Calculated properties

WC predicts that Se_S (4-fold site) in orthorhombic YCuS2 (Pnma) (substitution level 1/16) (remark: doubtful: it includes the strain energy of another functional's geometry) has a ΔE_sub of 0.51 eV.
r2SCAN meta-GGA gives Bi_Sn (site 1 of 3) in orthorhombic Sn3Ge5 (Pmm2) (substitution level 1/12) a ΔE_sub of 0.94 eV.
GGA-PBEsol predicts that S_Se in orthorhombic NiSeO4 (nickel(II) selenate) (Cmcm) (substitution level 1/6) has a ΔE_sub of -3.06 eV.
DFT-LDA gives In_Cu in L10 AuCu (P4/mmm) (substitution level 1/16) (remark: doubtful: it includes the strain energy of another functional's geometry) a ΔE_sub of -0.28 eV.
r2SCAN+SOC predicts that Bi_Mg in triclinic MgPb2SnS4 (P-1) (substitution level 1/4) (remark: doubtful) has a ΔE_sub of 3.02 eV.
HSE06 hybrid DFT predicts that H_C (4-fold site) in rhombohedral Al8C3N4 (R-3m) (substitution level 1/9) has a ΔE_sub of 1.00 eV.
r2SCAN meta-GGA predicts that Ir substituting for Si (site 1 of 3) in HP2-SiS2 (P21/c) (1 in 12) has a ΔE_sub of 3.07 eV.
r2SCAN meta-GGA gives N_Se in tetragonal Cu2CdSiSe4 (I-42m) (substitution level 1/16) a ΔE_sub of 1.48 eV.
r2SCAN+SOC gives Sr_La in rhombohedral La2Ru3Ni (R-3m) (substitution level 1/8) a ΔE_sub of 1.33 eV.
r2SCAN meta-GGA gives Cu_Ni (site 3 of 4) in tetragonal Sc2Ni9Ga (P4/mmm) (substitution level 1/36) a ΔE_sub of 0.16 eV.
DFT-LDA gives Cd_In (site 2 of 4) in hexagonal Ni6CuIn5 (P-6m2) (substitution level 1/15) (remark: doubtful: it includes the strain energy of another functional's geometry) a ΔE_sub of 0.45 eV.
BEEF-vdW predicts that Ge substituting for S in 2H-WS2 (P63/mmc) (1 in 16) (remark: doubtful: it relaxed to a cell whose proportions differ from the given one's by over 8%) has a ΔE_sub of 3.38 eV.
r2SCAN meta-GGA gives Ge substituting for O (next to 2 Sn) in La2Sn2O7 (Fd-3m) (1 in 28) a ΔE_sub of 9.14 eV.
GGA-PBEsol predicts that Ga_Al (next to 8 Al and 6 Cr) in orthorhombic CrAl2 (Cmcm) (substitution level 1/32) has a ΔE_sub of 0.12 eV.
r2SCAN+SOC predicts that Au_Zn in tetragonal Ca2Ag5Zn2 (P4/mmm) (substitution level 1/8) (remark: doubtful: it includes the strain energy of another functional's geometry) has a ΔE_sub of -0.56 eV.
GGA-PBEsol predicts that Pb substituting for Sn (site 3 of 3) in Bi2Sn3As6 (Cm) (1 in 9) has a ΔE_sub of 0.08 eV.